Simulation summary

We ran rMS-RPBEl on tetragonal HgSb2 [I41/amd] (remark: doubtful) and found that its density of states N(E) averaged over approximately EF ± 0.2 eV is 0.394 states/eV per atom.

We ran vdW-DF-cx on a (311)-oriented surface of Cu3Au-type CrPt3 (t_film = 4.7 Å) and found that its density of states N(E) averaged over approximately EF ± 0.2 eV is 1.167 states/eV per atom, its spin polarization ratio near the Fermi energy is 46.74 % and its largest single-site spin moment (m_max) is 2.809 Bohr magnetons.

We ran GGA-PBEsol on the (10-10) surface of Y3As2Bi [P-3m1] (14.3 Å film) and found that its density of states N(E) averaged over approximately EF ± 0.2 eV is 0.343 states/eV per atom.

When the (100) surface of V8N [P42/mnm] (8.6 Å film) is calculated with HISS, the density of states N(E) averaged over approximately EF ± 0.2 eV is 0.581 states/eV per atom.